Computed values

We ran r2SCAN+D3(BJ) on a neutral Ba-site vacancy in BaO$_8$Cl$_2$ (#70) (44-atom supercell) and found that its net spin moment of the cell is 2 μB and its largest spin moment on one atom is 0.118 μB. We ran r2SCAN on Se-site Br in ordered MgSe$_{0.25}$Te$_{0.75}$ (#160) (substitution level 1/4) (remark: doubtful: the moment doesn't fit the electron count, so bands are partly filled on this k-mesh) and found that its net spin moment of the cell is 0.555 μB and its largest spin moment on one atom is 0.019 μB. When Mg-site Mn (10-fold site) in SnAuMg$_4$ (#166) (substitution level 1/16) is calculated with PBEsol (remark: doubtful), the net spin moment of the cell is 3.652 μB. When Ta substituting for Ca in CaGe2O5 (P-1) (1 in 4) is calculated with r2SCAN, the net spin moment of the cell is 1 μB and the largest spin moment on one atom is 0.136 μB. When a neutral N-site vacancy (site 3 of 3) in CuFeK$_2$C$_6$N$_6$ (#2) (32-atom supercell) is calculated with r2SCAN, the net spin moment of the cell is 1 μB and the largest spin moment on one atom is 0.560 μB. When Si-site Cr in ZnSiO$_3$ ilmenite (substitution level 1/8) is calculated with PBEsol+SOC, the net spin moment of the cell is 2.001 μB, the largest spin moment on one atom is 1.971 μB and the largest orbital moment on one atom, in size is 0.288 μB. When a neutral Rb vacancy in RbCuCl3 (C2/c) (40-atom cell) is calculated with r2SCAN (remark: doubtful: the moment doesn't fit the electron count, so bands are partly filled on this k-mesh), the net spin moment of the cell is 7.653 μB and the largest spin moment on one atom is 0.664 μB. We ran PBEsol+U on Fe substituting for Si (site 1 of 2) in keatite (SiO2) (P43212) (1 in 12) and found that its net spin moment of the cell is 3.999 μB and its largest spin moment on one atom is 3.636 μB. When O-site N (site 6 of 6) in Sr$_2$H$_3$B$_5$O$_{11}$ (#5) (substitution level 1/22) is calculated with r2SCAN, the net spin moment of the cell is 1 μB and the largest spin moment on one atom is 0.469 μB. We ran HSE06+D3(BJ) on vanadium-site Hf in MoNbV$_2$S$_8$ (#44) (substitution level 1/4) and found that its net spin moment of the cell is 3.002 μB and its largest spin moment on one atom is 1.113 μB. When As-site Pb (site 1 of 2) in Rb$_2$As$_2$SSe$_3$ (#1) (substitution level 1/8) is calculated with LDA, the net spin moment of the cell is 1 μB and the largest spin moment on one atom is 0.262 μB. When Zr-site Mn in AlZr$_2$Sc (#123) (substitution level 1/16) is calculated with HSE06 (remark: doubtful), the net spin moment of the cell is 1.875 μB. We ran mTASK on a neutral Al-on-Ta antisite defect in AlCoTaLi (#216) (32-atom supercell) and found that its net spin moment of the cell is 2 μB and its largest spin moment on one atom is 0.429 μB. We ran BEEF-vdW on a neutral native P interstitial in Al$_2$Ga$_3$InP$_6$ (#5) (36-atom supercell) and found that its net spin moment of the cell is 1 μB and its largest spin moment on one atom is 0.174 μB. When Te-site P in TlSe-type InTe (substitution level 1/16) is calculated with TM (remark: doubtful), the net spin moment of the cell is 0.253 μB and the largest spin moment on one atom is 0.027 μB. We ran TASK on a neutral Be-on-Li antisite defect in BeLiAs (#186) (72-atom supercell) and found that its net spin moment of the cell is 1 μB and its largest spin moment on one atom is 0.234 μB. When S-site P in Lu$_2$S$_2$Te (#71) (substitution level 1/10) is calculated with PBEsol (remark: doubtful: the moment doesn't fit the electron count, so bands are partly filled on this k-mesh), the net spin moment of the cell is 0.878 μB and the largest spin moment on one atom is 0.245 μB. When Ru substituting for Ti in 1T-TiS2 (P-3m1) (1 in 9) is calculated with LDA (remark: doubtful: the moment doesn't fit the electron count, so bands are partly filled on this k-mesh), the net spin moment of the cell is 0.903 μB and the largest spin moment on one atom is 0.396 μB. When Mo-site Gd in scheelite-type MoBaO$_4$ (#88) (substitution level 1/4) is calculated with r2SCAN, the net spin moment of the cell is 4 μB and the largest spin moment on one atom is 6.675 μB. When Zr substituting for U in U3Sb4 (I-43d) (1 in 12) is calculated with PBEsol (remark: doubtful: the moment doesn't fit the electron count, so bands are partly filled on this k-mesh), the net spin moment of the cell is 21.52 μB and the largest spin moment on one atom is 1.870 μB. When Hf-site Ru in scheelite HfGeO$_4$ (substitution level 1/4) is calculated with MS1, the net spin moment of the cell is 2 μB and the largest spin moment on one atom is 1.553 μB. When a neutral In-site vacancy in Al$_2$GaInP$_4$ (#115) (32-atom supercell) is calculated with r2SCAN (remark: doubtful: the moment doesn't fit the electron count, so bands are partly filled on this k-mesh), the net spin moment of the cell is 2.001 μB and the largest spin moment on one atom is 0.262 μB. We ran EV93 on Ir substituting for Ca (site 1 of 2) in Ca3V2O8 (C2/m) (1 in 12) and found that its net spin moment of the cell is 1.006 μB and its largest spin moment on one atom is 0.841 μB. We ran MS1 on S-site Cl in LaSAt (#166) (substitution level 1/8) and found that its net spin moment of the cell is 0.999 μB and its largest spin moment on one atom is 0.088 μB. We ran MS-PBEl on Te-site I (site 2 of 2) in BiTe$_2$Br$_4$ (#2) (substitution level 1/8) and found that its net spin moment of the cell is 0.999 μB and its largest spin moment on one atom is 0.255 μB. When a neutral Cr vacancy in KCrSeTe (R3m) (28-atom cell) is calculated with PBEsol (remark: doubtful: the moment doesn't fit the electron count, so bands are partly filled on this k-mesh), the net spin moment of the cell is 15.44 μB and the largest spin moment on one atom is 2.800 μB. When a neutral Ti vacancy in TiRuO3 (R-3) (40-atom cell) is calculated with OFR2, the net spin moment of the cell is 2.001 μB and the largest spin moment on one atom is 0.813 μB. We ran TASK on a Se atom occupying an I lattice site (Se_I) in FrICl₂ (R3̄m) (1 in 8) and found that its net spin moment of the cell is 0.998 μB and its largest spin moment on one atom is 0.486 μB. We ran TM on a neutral As-site vacancy (site 1 of 5) in ordered Ga$_{0.4}$Al$_{0.6}$As (#8) (30-atom supercell) (remark: doubtful) and found that its net spin moment of the cell is 0.323 μB and its largest spin moment on one atom is 0.046 μB. We ran r2SCAN+D3(BJ) on O-site Cl in BaP$_2$O$_4$H$_4$ (#68) (substitution level 1/16) and found that its net spin moment of the cell is 1 μB and its largest spin moment on one atom is 0.151 μB. We ran LDA on Te-site Bi in Mn$_3$Cs$_2$Te$_4$ (#72) (substitution level 1/16) (remark: not the ground state; doubtful: the moment doesn't fit the electron count, so bands are partly filled on this k-mesh) and found that its net spin moment of the cell is 58.63 μB and its largest spin moment on one atom is 4.626 μB. When a neutral chlorine vacancy defect (Vac$_{\mathrm{Cl}}$) in aluminium chloride (R$\bar{3}$, no. 148) (32-atom cell) is calculated with HLE17, the net spin moment of the cell is 1.01 μB and the largest spin moment on one atom is 0.111 μB.